MgCuAu2 in Fm-3m | r2SCAN meta-GGA | lightness (L*): 87 | CIELAB a*: 7 | yellowness (b*): 2 | colour coordinate C* (CIELAB): 7